wurtzite ZnO, Se_O defect, μ_tot(q = +2) = 0 μB, μ_tot(q = +1) = 1 μB
functional: HSE06
remark: one vibration describes it poorly; such barriers missed their lab check, and real ones can be far lower
classical thermal barrier for hole capture from the 1D configuration-coordinate model, starting charge state +1: 0.73 eV

rutile SnO₂ in P4₂/mnm, Cr_Sn defect, charge 0, spin 1, about D2h symmetry, nucleus: Sn with 6 O at 2.05 to 2.08 Å, 3.16 Å from the atom with the most spin, mean of 2 alike
functional: HSE06
remark: the isotropic part lacks core polarization
¹¹⁹Sn isotropic hyperfine parameter: -174 MHz
anisotropic ¹¹⁹Sn hyperfine coupling constant b (A∥ = a + 2b): -4.19 MHz

Ni(CH₂CHCH₂)₂* → Ni(CH₂CHCH₂)(CH₂CHCH)* + H* step on Ni-terminated δ-Ni₂Si (100) (indexed with b < a < c) bearing a precoverage of 22.9 Ni per square nanometre, surface cell area 1.05 nm²
functional: harmonic transition-state theory on r2SCAN+rVV10//rev-vdW-DF2
remark: the same calculation in rev-vdW-DF2 missed its lab check on clean surfaces' barriers; may include the slab's own magnetism; close to its periodic image, so may depend on the cell's size; an adsorbed state may be short-lived; the program warned about an electronic state; may be too fast, as any rise to the separated fragments isn't counted
log10 of the rate constant of the forward reaction in s⁻¹ at 200 °C: 9.9
log10 of the rate constant of the forward reaction in s⁻¹ at 300 °C: 10.4
log10 of the rate constant of the forward reaction in s⁻¹ at 400 °C: 10.7

gaseous CrF3, name: chromium trifluoride
functional: G0W0@ωB97X-D3(BJ)//ωB97X-D3(BJ)
remark: not checked against measurements
binding energy of the occupied level numbered 1 from the HOMO, degenerate sets counted once: 11.8 eV
binding energy of the occupied level numbered 2 from the HOMO, degenerate sets counted once: 12.0 eV
binding energy of the occupied level numbered 3 from the HOMO, degenerate sets counted once: 15.0 eV
binding energy of the occupied level numbered 4 from the HOMO, degenerate sets counted once: 15.6 eV
binding energy of the occupied level numbered 5 from the HOMO, degenerate sets counted once: 15.8 eV
binding energy of the occupied level numbered 6 from the HOMO, degenerate sets counted once: 16.5 eV

W-site Ag in amorphous W₆₄B₂₀N₁₆, site average
functional: r²SCAN
remark: not checked against measurements; a learned potential made the glass; only 2 sites gave a value; sites were chosen for an easy hop of the host's atom
attractive interaction energy with a neighbouring W vacancy (negative if repulsive): 0.84 eV
barrier to jump into a neighbouring W vacancy: 0.21 eV
excess activation energy of vacancy-mediated hopping over W's own (hop barrier difference less vacancy binding): -1.52 eV

hexagonal ZrB₂ in P6/mmm, Os_Zr defect
functional: r²SCAN
net Bader charge of osmium: 0.08 e
μ(Os): 0 μB
V_rel: -5.9 Å3
d_min(Os-B): 2.52 angstrom
d_min(Os-Zr): 3.15 angstrom

TiN(100) clean surface, reaction SiH3(NiPr2) → SiH3* + NiPr2* (dissociative adsorption), 1.16 nm² surface cell
functional: r2SCAN+rVV10
remark: its electronic state is in doubt
transition-state interatomic distance of the Si–N bond broken in the reaction: 2.70 angstrom
lower-bound estimate of the transition structure's imaginary frequency: 69 cm⁻¹

α-PdCl₂ (110), reaction Pd* + THF(g) → Pd(THF)* at a top Pd atom (originally bonded to 4 Cl), 1.55 nm² surface cell
functional: HSE06-D3(BJ)//r2SCAN+rVV10
remark: not checked against measurements; a state may be metastable
ligand uptake energy (negative = exothermic): 0.06 eV

3C-SiC in F-43m, Fe on Si's site, 3C polytype, charge +2, spin 1, about Td symmetry, nucleus: Si with 4 C at 1.87 to 1.92 Å, 3.11 Å from the atom with the most spin, mean of 12 alike
functional: r2SCAN on HSE06 geometries
remark: may be spin-contaminated; the isotropic part lacks core polarization
isotropic part of the ²⁹Si hyperfine tensor: -12.3 MHz
b(²⁹Si) (A∥ = a + 2b): -1.44 MHz

P substitution for Si at the Si-terminated CoSi₂(111) ∥ N-terminated wurtzite AlN(0001̄) CSL interface, solute on an Si site 2.4 Å from the interface, one per 1.10 nm², 9:13 cell match, 13.9° rotation, AlN strain 0.7% and 0.7%
functional: r²SCAN
remark: not checked against measurements; an idealized interface, with no sites tried inside the AlN
solute segregation energy, referenced to a substitutional site in bulk CoSi₂ (negative values favour segregation): -0.07 eV

perovskite BaTiO3 with 1 In for Ti and 1 Ta for Ti in 8 formula units, lowest arrangement found, stress-free, space group Cm, pseudocubic axes a ≤ b ≤ c
functional: LDA
remark: the same calculation in r2SCAN+rVV10 missed its lab check; the cell is polar, so this may be a frozen ferroelectric's response
a-axis soft-mode frequency: 133 cm⁻¹
soft TO mode frequency for E ∥ b: 133 cm⁻¹
soft-mode frequency (E ∥ c): 167 cm⁻¹
Δε_soft/ε_ion along a: 0.12
fraction of the b-axis ionic permittivity due to the soft mode: 0.12
c-axis soft-mode contribution normalized to the c-axis ionic dielectric constant: 0.26

amorphous-phase CaMgSi₂O₆, one Ar atom, at one cell's bottleneck, in a ring of 1 Ca, 2 Mg, 3 Si and 6 O atoms, centred 1.53 Å from the nearest atom of the undisturbed glass, closest contact Ar to O 2.50 Å
functional: PBE0-D3(BJ) on r2SCAN+rVV10 geometries
remark: not checked against measurements; a learned potential made the glass; bonds of the glass change
percolation barrier for permeation through the glass, measured from the free gas: 3.39 eV
activation energy for diffusion, from the most stable site to the top of the easiest path through the glass: 2.72 eV